First-principles data

formula; space group; functional; result
monoclinic RaMnS2O8; C2/m, No. 12; r²SCAN+U; "EFG V_zz (Ra) -29.0 ×10²¹ V/m²; (V_xx − V_yy)/V_zz at the Ra site 0.39; EFG V_zz (Mn) -1.78 ×10²¹ V/m²; (V_xx − V_yy)/V_zz at the Mn site 0.12; absolute value of eQV_zz/h at the manganese nucleus 14.2 MHz; maximum manganese nuclear quadrupole resonance (NQR) frequency 4.24 MHz"
cubic FrTlF3 (francium thallium fluoride); Fm-3m, No. 225; r²SCAN; "EFG V_zz (Fr) 0.00 ×10²¹ V/m²; EFG V_zz (F) 9.60 ×10²¹ V/m²; (V_xx − V_yy)/V_zz at the F site 0.00"
CsTlTe2; I4/mcm; r²SCAN+rVV10; "EFG V_zz (Cs) 7.20 ×10²¹ V/m²; (V_xx − V_yy)/V_zz at the Cs site 0.00; absolute value of eQV_zz/h at the cesium nucleus 0.597 MHz; maximum cesium nuclear quadrupole resonance (NQR) frequency 0.128 MHz; EFG V_zz (Tl) -6.80 ×10²¹ V/m²; (V_xx − V_yy)/V_zz at the Tl site 0.00"
orthorhombic Sr2NbN3 (strontium niobium nitride); Cmc2_1, No. 36; r²SCAN; "EFG V_zz (Sr) 1.61 ×10²¹ V/m²; (V_xx − V_yy)/V_zz at the Sr site 0.94; absolute value of eQV_zz/h at the strontium nucleus 11.9 MHz; maximum strontium nuclear quadrupole resonance (NQR) frequency 1.83 MHz; EFG V_zz (Nb) 8.25 ×10²¹ V/m²; (V_xx − V_yy)/V_zz at the Nb site 0.35"
monoclinic Eu2BiNbO6 (europium bismuth niobium oxide); C2/m, No. 12; r²SCAN; "EFG V_zz (Eu) -12.8 ×10²¹ V/m²; (V_xx − V_yy)/V_zz at the Eu site 0.78; absolute value of eQV_zz/h at the europium nucleus 279 MHz; maximum europium nuclear quadrupole resonance (NQR) frequency 76.7 MHz; EFG V_zz (Bi) -4.03 ×10²¹ V/m²; (V_xx − V_yy)/V_zz at the Bi site 0.51"
rhombohedral AgAcSeS; R-3m, No. 166; r²SCAN+rVV10; "EFG V_zz (S) 0.59 ×10²¹ V/m²; (V_xx − V_yy)/V_zz at the S site 0.00; absolute value of eQV_zz/h at the sulfur nucleus 0.983 MHz; maximum sulfur nuclear quadrupole resonance (NQR) frequency 0.492 MHz"
orthorhombic Mg2Ga6Ge (magnesium gallium germanide); Immm, No. 71; r²SCAN; "EFG V_zz (Mg) -0.31 ×10²¹ V/m²; (V_xx − V_yy)/V_zz at the Mg site 0.84; absolute value of eQV_zz/h at the magnesium nucleus 1.47 MHz; maximum magnesium nuclear quadrupole resonance (NQR) frequency 0.400 MHz; EFG V_zz (Ge) -6.17 ×10²¹ V/m²; (V_xx − V_yy)/V_zz at the Ge site 0.74"
monoclinic InTeO3F; P2_1/c, No. 14; r²SCAN+rVV10; "EFG V_zz (In) 4.74 ×10²¹ V/m²; (V_xx − V_yy)/V_zz at the In site 0.82; absolute value of eQV_zz/h at the indium nucleus 88.4 MHz; maximum indium nuclear quadrupole resonance (NQR) frequency 13.9 MHz; EFG V_zz (Te) -50.1 ×10²¹ V/m²; (V_xx − V_yy)/V_zz at the Te site 0.20"
K3LiCr2O8; P-3m1; r²SCAN; "EFG V_zz (Li) -0.048 ×10²¹ V/m²; (V_xx − V_yy)/V_zz at the Li site 0.00; absolute value of eQV_zz/h at the lithium nucleus 0.046 MHz; maximum lithium nuclear quadrupole resonance (NQR) frequency 0.023 MHz; EFG V_zz (Cr) -1.64 ×10²¹ V/m²; (V_xx − V_yy)/V_zz at the Cr site 0.00"
monoclinic Mn4CrTe8 (manganese chromium telluride); C2/m, No. 12; r²SCAN+rVV10; "EFG V_zz (Cr) -0.42 ×10²¹ V/m²; (V_xx − V_yy)/V_zz at the Cr site 0.06; absolute value of eQV_zz/h at the chromium nucleus 1.51 MHz; maximum chromium nuclear quadrupole resonance (NQR) frequency 0.756 MHz"
orthorhombic Co3B (cobalt boride); Cmcm, No. 63; r²SCAN; "EFG V_zz (B) 0.12 ×10²¹ V/m²; (V_xx − V_yy)/V_zz at the B site 0.12; absolute value of eQV_zz/h at the boron nucleus 0.114 MHz; maximum boron nuclear quadrupole resonance (NQR) frequency 0.057 MHz"
tetragonal Ba-Sr-Cu compound BaSr2Cu2; P4/mbm, No. 127; r²SCAN; "EFG V_zz (Ba) 5.23 ×10²¹ V/m²; (V_xx − V_yy)/V_zz at the Ba site 0.00; absolute value of eQV_zz/h at the barium nucleus 29.8 MHz; maximum barium nuclear quadrupole resonance (NQR) frequency 14.9 MHz; EFG V_zz (Sr) 4.55 ×10²¹ V/m²; (V_xx − V_yy)/V_zz at the Sr site 0.08"
orthorhombic Y2PSe; Pmmn, No. 59; r²SCAN; "EFG V_zz (P) 1.42 ×10²¹ V/m²; (V_xx − V_yy)/V_zz at the P site 0.30; EFG V_zz (Se) -1.81 ×10²¹ V/m²; (V_xx − V_yy)/V_zz at the Se site 0.27"
monoclinic Ce2NpZrN6 (cerium neptunium zirconium nitride); P2_1/c, No. 14; r²SCAN; "EFG V_zz (Zr) 4.84 ×10²¹ V/m²; (V_xx − V_yy)/V_zz at the Zr site 0.88; absolute value of eQV_zz/h at the zirconium nucleus 20.6 MHz; maximum zirconium nuclear quadrupole resonance (NQR) frequency 5.55 MHz"
orthorhombic PtCs2Cl3F; Amm2, No. 38; r²SCAN+rVV10; "EFG V_zz (Cs) 6.59 ×10²¹ V/m²; (V_xx − V_yy)/V_zz at the Cs site 0.57; absolute value of eQV_zz/h at the cesium nucleus 0.546 MHz; maximum cesium nuclear quadrupole resonance (NQR) frequency 0.113 MHz; EFG V_zz (F) 15.4 ×10²¹ V/m²; (V_xx − V_yy)/V_zz at the F site 0.11"
tetragonal Pd-Ag-Al compound Pd2Ag2Al; I4/mmm, No. 139; r²SCAN; "EFG V_zz (Pd) 2.02 ×10²¹ V/m²; (V_xx − V_yy)/V_zz at the Pd site 0.00; absolute value of eQV_zz/h at the palladium nucleus 32.2 MHz; maximum palladium nuclear quadrupole resonance (NQR) frequency 9.67 MHz; EFG V_zz (Ag) -0.71 ×10²¹ V/m²; (V_xx − V_yy)/V_zz at the Ag site 0.00"